| Compound | Space group | Case | Theory | Result |
|---|---|---|---|---|
| InAg$_3$GeO$_5$ | Pna2$_1$ | - | r²SCAN | theoretical density 6.54 g/cm3; energy relative to the most stable decomposition products 101 meV/atom; cohesive energy E$_c$ 3.90 eV per atom |
| Co$_4$Fe$_9$ | I4/m | - | r²SCAN | theoretical density 8.19 g/cm3; energy relative to the most stable decomposition products 1 meV/atom; cohesive energy E$_c$ 4.84 eV per atom; density of states at the Fermi level 0.35 per eV per atom |
| Si$_2$Te | Cmcm | - | r2SCAN+rVV10 | theoretical density 3.93 g/cm3; energy relative to the most stable decomposition products 53 meV/atom; cohesive energy E$_c$ 4.05 eV per atom; density of states at the Fermi level 0.08 per eV per atom |
| CuMgNi<sub>2</sub>O<sub>4</sub> | I4/mmm | - | r2SCAN+U | theoretical density 6.06 g/cm3; energy relative to the most stable decomposition products 62 meV/atom |
| Mn(SH)Br | P3m1 | - | r2SCAN+rVV10 | theoretical density 3.54 g/cm3; cohesive energy E$_c$ 3.37 eV per atom |
| Ti$_2$HfO$_6$ | Fddd | - | r²SCAN | theoretical density 5.57 g/cm3; energy relative to the most stable decomposition products 36 meV/atom; cohesive energy E$_c$ 7.09 eV per atom |
| ZrO(CO3) | C2/m | - | r2SCAN+rVV10 | theoretical density 3.81 g/cm3; energy relative to the most stable decomposition products 56 meV/atom; cohesive energy E$_c$ 6.72 eV per atom |
| MoSbS$_4$ | P1 | - | r2SCAN+rVV10 | theoretical density 4.12 g/cm3; energy relative to the most stable decomposition products 55 meV/atom; cohesive energy E$_c$ 4.09 eV per atom |
| Au$_2$SiTe$_3$ | P2$_1$/c | spin-paired calculation | r2SCAN+rVV10 | theoretical density 8.13 g/cm3; cohesive energy E$_c$ 3.36 eV per atom |
| V2FeRuAs2 | P21/m | no spin | r²SCAN | theoretical density 8.48 g/cm3; cohesive energy E$_c$ 4.61 eV per atom; density of states at the Fermi level 0.538 per eV per atom |
| Ag$_4$ZrAs$_3$ | P2$_1$/m | - | r2SCAN+rVV10 | theoretical density 8.53 g/cm3; energy relative to the most stable decomposition products 98 meV/atom; cohesive energy E$_c$ 3.75 eV per atom; density of states at the Fermi level 0.28 per eV per atom |
| Li6MnO4 | Pnma | - | r2SCAN+U | theoretical density 2.63 g/cm3; energy relative to the most stable decomposition products 31 meV/atom |